Calculated properties

With r2SCAN+rVV10, we obtain for a 5-atom Al cluster on bare α-Al2O3(0001) (lowest form found, unreacted with the surface) (remark: this method missed its lab check) a −E_form per atom of the adsorbed cluster, relative to isolated adatoms (positive = stable) of 0.41 eV, a reaction energy for cluster(N) → cluster(N−1) + isolated adatom, all adsorbed of 0.88 eV, a formation energy per metal atom (reference: bulk metal) of 0.44 eV, an average binding energy per atom of the supported cluster, free-atom reference (positive = bound) of 3.29 eV and a dissociation energy into adsorbed 3-atom and 2-atom clusters of 1.66 eV.

With r2SCAN meta-GGA, we obtain for a complex of a C-on-N substitution and a H interstitial defect (C_N–H_i) in sinoite (disilicon dinitride oxide) (charge 0, C1 symmetry, local vibrational mode: the only one, mainly a stretch of C-H) a harmonic frequency shift on replacing the defect's hydrogen with deuterium of -795.8 cm^-1, a harmonic H/D frequency ratio with the defect's H replaced by D of 1.365 and a harmonic vibrational frequency shift on substituting ¹³C for the defect's ¹²C of -8.1 cm^-1.

Calculations on LaRu4Sb12 (Im-3) (r²SCAN geometry) with HSE06 + Boltzmann transport with a constant mean free path (remark: not checked against measurements) yield an orbital contribution to the transverse MR ratio (3-axis avg., B·λ = 100 T·nm) of 2.1 %, an orbital contribution to the transverse MR ratio (3-axis avg., B·λ = 1000 T·nm) of 74 %, an orbital contribution to the longitudinal magnetoresistance at Bλ = 100 T nm, averaged over x, y and z of 1.3 % and an orbital contribution to the longitudinal magnetoresistance at Bλ = 1000 T nm, averaged over x, y and z of 29 %.

With DFT-LDA, we obtain for PbTiO3 in its perovskite form ((001) film at 0% biaxial strain, space group Amm2, pseudocubic axes a ≤ b, single domain at 0 K and fixed strain) (remark: the same calculation in r2SCAN+rVV10 missed its lab check; a very soft mode makes the permittivity uncertain normal to the film; functionals disagree over twofold along one direction; the cell is polar, so this may be a frozen ferroelectric's response) a mean static relative permittivity of 660, a static ε_r perpendicular to the film surface of 1350, a total (electronic + ionic) dielectric constant along a of 321, a static κ along the b axis of 321 and a c-axis static κ of 1350.

Calculations on gaseous SiS2 (name: silicon disulfide) with ωB97M-V//ωB97X-D3(BJ) (remark: not checked against measurements) yield an E(neutral) − E(anion) with both at the neutral equilibrium geometry of 0.61 eV, an electron affinity (adiabatic) of 1.76 eV and a vertical detachment energy (VDE) of the anion of 2.66 eV.

Calculations on SiH2(NHtBu)2 adsorbed on hydroxylated monoclinic HfO2(-111), with 2.3 terminal OH and 2.3 bridging OH per nm² (adsorbed as the whole molecule, 0.76 per square nanometre) with r2SCAN+rVV10 (remark: not checked against measurements) yield a binding energy to the surface (negative if bound) of -1.73 eV.

With PBE0-D3(BJ) on r2SCAN+rVV10 geometries, we obtain for the reaction Si-C + H2O → Si-OH + H-C of one molecule with one Si-C bond in amorphous SiBCN with 8% H (modelled as Si28B24N54C8H10) (at one 1.93 Å bond picked for a low transition state, with the attacked Si bonded to 3 N and 1 C, and the leaving C to 2 B and 2 Si at angles of 95°, 112° and 129° to the bond) (remark: the glass is a bond-switching model; this glass's gap and easiest reactions may be those of defects) a calculated Γ-point band gap of the cell before the molecule is introduced of 4.30 eV, a calculated supercell band gap at Γ with the unreacted molecule nearby of 4.26 eV and a calculated zone-center band gap of the reacted supercell of 4.30 eV.

Calculations on an m-Hf0.5Zr0.5O2 (001) slab in vacuum (P21/c, 6 cation layers) (Hf/Zr alternating plane by plane, 1×2 in-plane cell, unpassivated) with HSE06 on r2SCAN+rVV10 geometries (remark: this method missed its lab check; the k-mesh can miss a band edge) yield an IP (bulk VBM, average of both sides) of 8.73 eV.

With B3LYP-D4/C-PCM, we obtain for the second transition state in the aqueous cleavage of the Sn-O bond of Sn(OH)3-OSn(OH)3 (a cluster model of SnO2) by NH2OH (by its O) (3 further explicit waters, etchant at 1 mol/L, a path on which the metal first binds the new group; at this point: 2 H transfers) a d(Sn–O) for the bond to the leaving group of 2.151 Å and an imaginary frequency (absolute value) of 404 cm^-1.

With HSE06 hybrid DFT, we obtain for a Cr-on-Si substitution (Cr_Si) in beta-trisilicon tetranitride (charge -2, spin 2, about Cs symmetry, nucleus: N with 2 Si at 1.66 Å and 1 Cr at 1.96 Å, 1.96 Å from the atom with the most spin) a smallest-magnitude principal value of the ¹⁴N hyperfine tensor of -2.34 MHz, a principal component of A(¹⁴N) with the second-largest magnitude of -3.33 MHz, an A(¹⁴N) principal value (largest in magnitude) of -3.74 MHz and a core-polarization correction to the ¹⁴N Fermi-contact hyperfine coupling of -0.12 MHz.

With LAK on r2SCAN geometries, we obtain for a Ga atom (with a share of the trapped electrons; neighbours O at 1.90, 1.93, 1.93 and 2.11 Å; nearest metal Zn at 2.52 Å; 1.67 Å from the defect) at an O vacancy (charge 0; the missing O was bonded to 1 In, 1 Ga and 2 Zn; nearest metals Zn at 1.5 Å, Ga at 1.7 Å, In at 1.9 Å, Zn at 2.6 Å and Zn at 3.6 Å) in a-InGaZnO (In:Ga:Zn = 2:1:2) (remark: such values missed their lab check; a learned potential made the glass) a ⁷¹Ga quadrupolar coupling constant C_Q of 11.3 MHz and a η (EFG) of 0.70.

With HSE06 on r2SCAN geometries, we obtain for an O atom (bonded to 1 In and 2 Zn; 3.17 Å from the defect) at interstitial H (charge +1; as a hydroxyl; nearest metals Zn at 2.4 Å, In at 2.6 Å, Zn at 2.6 Å, Zn at 2.8 Å and In at 2.9 Å) in low-density a-InGaZnO4 model with ρ = 5.24 g·cm⁻³ (remark: such values missed their lab check; a learned potential made the glass) a NQCC C_Q for ¹⁷O of 5.44 MHz.

With r2SCAN on r2SCAN+rVV10 geometries, we obtain for a Hf atom (in Cl3H2HfO3Si; bonded to 3 O, and to 2 O of the surface) of the adsorbed product of the step Hf-O-H* + SiCl4 → Hf-O-SiCl3* + HCl (earlier: HfCl4 binds at O-H and loses Cl as HCl, then H2O replaces the grafted group's Cl with OH, releasing HCl (three times)) on α-cristobalite SiO2(101) with 4.9 Q³ silanols/nm² (surface coverage 0.61 nm⁻²) (remark: the product may have lower forms) a Bader atomic charge q(Hf) in the electronic ground state of 2.64 e, a q_Bader(Hf) with the core hole (hole charge included) of 2.82 e and an adsorbate's uptake of Bader electrons in response to core ionisation (overstates the charge transfer) of 0.31.

Calculations on Nb-doped InGaZnO4 (R3m, 11.1% of Zn sites substituted, 1.4×10²¹ cm⁻³) (Ga and Zn on separate crystal planes, periodically arranged neutral dopants, cell fixed to the undoped r2SCAN one, spin-orbit interaction omitted) with HSE06 on r2SCAN geometries (remark: not checked against measurements) yield a calculated band gap of the pristine host of 2.995 eV.

With ωB97M-V/SMD//B3LYP-D4, we obtain for the third transition state for cleavage of the Si–Ge bond in the SiGe cluster model SiH2(OH)-Ge(SiH3)3 by HF2⁻ in aqueous solution (3 further explicit waters, etchant at 1 mol/L, associative path; at this point: H transfer) an IAO atomic charge at the Si centre of 1.43 e and an intrinsic atomic orbital (IAO) charge of the departing germanium of -0.44 e.

Calculations on wz-AlN with a cation-site B concentration of 8.33% ((0001) film, +1% biaxial strain, one Al44B4N48 SQS, single-domain) with r2SCAN+rVV10 (remark: this method missed its lab check) yield a clamped-film piezoelectric coefficient d33,f along the film normal of 4.42 pm/V.

Calculations on the gas-phase reaction GeBr3 → GeBr2 + Br with PBE0-D3(BJ) yield a Ge-L bond length in the reactant (L = leaving ligand, bound through Br) of 2.312 Å, a total Wiberg-Mayer bond order to the leaving ligand of 0.99, a relaxed force constant of the cleaved bond, before cleavage of 183 N/m, a net Bader charge on the leaving group in the reactant of -0.41 e and an electronic dissociation energy to unrelaxed fragments of 176 kJ mol⁻¹.

Calculations on an O atom (bonded to 3 Hf at 2.08 to 2.15 Å; 4.7 Å into the amorphous HfO2 from the interface) in a stack of (110) GaAs capped with HfO2 with HSE06 hybrid DFT (remark: one small model of the interface) yield a ground-state O partial charge from intrinsic atomic orbitals of -0.79 e.

With r2SCAN+rVV10, we obtain for the 4H-SiC(0001) surface with one OH on every topmost Si atom, after substitution of F for 6.1 OH per nm² (surface area of 0.98 nm² per cell) (remark: on the hexagonally stacked one of this polytype's two terraces; the starting surface has a lower form) an average Bader charge on added F atoms coordinated to 1 Si of -0.87 e and a r(F-Si), average bond length for added F atoms bonded to 1 Si of 1.594 Å.

With RPBE//rev-vdW-DF2, we obtain for Al(acac)I2* → Al(acac)I* + I* on the Al/Co-terminated CoAl(110) surface (acac: acetylacetonate) (remark: this method puts whole depositions too far uphill; an adsorbate has partly split; a pose with a barely broken bond is lower) a surface reaction energy ΔE, each adsorbate in its own cell of 0.09 eV.

Calculations on Ni(100) with adsorbed NH3 and no other surface species or termination layer (adsorbed as the whole molecule, 1.04 per square nanometre) with vdW-DF2 (remark: the same calculation in r2SCAN+rVV10 missed its lab check) yield a binding energy to the surface (negative if bound) of -0.84 eV.

Calculations on an O atom (bonded to 1 Al at 1.85 Å and 2 Zr at 2.04 to 2.15 Å; 2.9 Å from the defect's centre; 1.7 Å into the amorphous ZrO2 from the interface) at an O vacancy (charge 0; 3.1 Å into the amorphous ZrO2 from the interface) in a stack of amorphous ZrO2 on amorphous Al2O3 with PBEsol ΔSCF on HSE06 geometries (remark: atoms' shifts narrowly missed their lab check; one small model of the interface; includes a wider rearrangement of the stack) yield an O 1s BE shift (reference: mean peak position inside the amorphous ZrO2, defect absent) of 0.68 eV, an O 1s initial-state shift with respect to the average binding energy in the interior of the amorphous ZrO2 without the defect of 0.37 eV and a core-hole relaxation contribution to the O 1s chemical shift vs. the defect-free a-ZrO2 interior average of 0.31 eV.

With r2SCAN+rVV10, we obtain for the etch step (*Ge)(*GeH)2GeF + HF(g) + NH3(g) → (*Ge)(*GeH)GeF2 + *GeH2 + NH3(g) (HF breaking the Ge-Ge chain bond, with NH3 as the proton's relay) on (110)-oriented germanium in which every top surface atom carries one H atom (simulation cell of 1.36 nm²) (remark: its k-points omit Γ, so the gap may be too wide) a calculated gap between the highest occupied and lowest unoccupied levels of the thin slab before reaction, including surface states of 2.13 eV, a calculated E_g of the thin slab at the TS, surface states included of 1.85 eV and a calculated E_g (thin slab with surface states, after the step, any gaseous product desorbed) of 2.05 eV.

Calculations on WO(CH3)Cl3 adsorbed on W(110) with RPBE//rev-vdW-DF2 (remark: the same calculation in rev-vdW-DF2 missed its lab check; some starts fell apart, so it may be short-lived) yield a ΔE_f (vs. W(s), CH4(g), HCl(g), H2O(g), H2(g)) of -2.26 eV.

Calculations on the reactant complex of the gas-phase reaction HfCp2Cl2 + Si(OH)2(OSiH3)2 → Hf(OSi(OH)(OSiH3)2)CpCl2 + CpH (singlet; second reactant: a molecular model of a geminal silanol; surface modeled: silica) with ωB97X-D3(BJ) yield a hafnium–carbon distance for the bond that the reaction cleaves of 2.48 Å, a Hf–C Mayer BO (bond cleaved in the reaction) of 1.89, a hydrogen–oxygen distance for the bond that the reaction cleaves of 0.97 Å, a H–O Mayer BO (bond cleaved in the reaction) of 0.88, a Hf–O separation for the bond created by the reaction of 4.28 Å and a MBO of the Hf–O bond that forms in the reaction of 0.00.

With ωB97M-V//ωB97X-D3(BJ), we obtain for OH⁻ formation via the gas-phase ion-pair process Os(OH) + e → OH⁻ + Os⁺ + e (remark: not checked against measurements; includes a large, rough spin-orbit shift) a 0 K thermochemical threshold energy of 10.40 eV.

Calculations on a Sc-on-B substitution (Sc_B) in zinc-blende boron nitride (global-minimum configuration found for each charge state) with r2SCAN meta-GGA (remark: not checked against measurements) yield an elastic dipole P at charge 0, with P_ij = P δ_ij (positive for expansion of the host) of 33.2 eV.

Calculations on the gas-phase reaction RuCl3 + H2 → RuHCl2 + HCl with ωB97M-V//PBE0-D3(BJ) (remark: not checked against measurements) yield an enthalpy of reaction at 298 K of 2.6 kJ mol⁻¹, a reaction Gibbs free energy at 298 K and 1 bar of -4 kJ mol⁻¹, a reaction Gibbs free energy at 500 K and 1 bar of -9 kJ mol⁻¹ and a reaction Gibbs free energy at 700 K and 1 bar of -13 kJ mol⁻¹.

Calculations on an isolated neutral Sc–Xe atom pair (lowest-energy electronic state found) with scalar-relativistic r2SCAN yield a highest occupied molecular orbital energy at a separation of 3.25 Å of -3.37 eV, a highest occupied molecular orbital energy at a separation of 3.5 Å of -3.46 eV and a highest occupied molecular orbital energy at a separation of 3.75 Å of -3.53 eV.

With HSE06 on r2SCAN geometries, we obtain for InP (F-43m) with Be on 6.25% of the In sites (1.2×10²¹ cm⁻³) (periodic array of neutral dopants, at the undoped r2SCAN+rVV10 lattice, no spin-orbit coupling) (remark: this method missed its lab check) a calculated bandgap shift upon doping, measured between the host-like band edges of -0.014 eV.

Calculations on the etch step (*Si)GeCl3 + Cl(g) → *Si• + GeCl4(g) (Cl• breaking the last Ge-Si back bond, from the Ge side) on Si(111), with one H on each top Si atom (1.15 nm² cell) with HSE06-D3(BJ)//r2SCAN+rVV10 with a ωB97M-V cluster correction (remark: not checked against measurements; its electronic state is in doubt) yield an energy to desorb the gaseous product of 0.46 eV.

Calculations on RhCl(PF3)(ads) → RhCl(ads) + PF3(ads) on Rh(111) with r2SCAN+rVV10//rev-vdW-DF2 (remark: this method puts whole depositions too far uphill; the slab's lower magnetic state isn't used) yield a surface reaction energy ΔE, each adsorbate in its own cell of 0.29 eV.